First-principles data

| Crystal | Space group | Theory | Result |
|---|---|---|---|
| Zn₂FeHf | Cmcm | r2SCAN | μ_Hf -0.26 μ_B; μ_Fe 2.57 μ_B |
| InMg₂Ba₆ | Fmmm | r2SCAN | μ_In -0.10 μ_B |
| Pu₂RbBr₅ | I4/mcm | r2SCAN+U | μ_Pu 5.57 μ_B |
| Fr2NpO3 | Cmc21 | r2SCAN+U | μ_Np 2.34 μ_B |